First-principles data

Crystal & Space group & System & Functional & Remark & Relaxation volume (charge +3, Fermi level at the valence band top) [Å³] & Relaxation volume (charge +3, Fermi level at the conduction band bottom) [Å³] & Slope of the formation energy with tensile biaxial strain in the (001) plane (charge +3, Fermi level at the valence band top) [meV/%] & Slope of the formation energy with tensile strain under uniaxial stress along [100] (charge +3, Fermi level at the valence band top) [meV/%] \\
\hline
o-HfO$_{2}$ & Pca2$_{1}$ & pair made of Sc incorporated on the Hf sublattice and C incorporated on the O sublattice, energetically preferred configuration in each charge state & HSE & not checked against measurements & 8.7 & 12.9 & -170 & -83 \\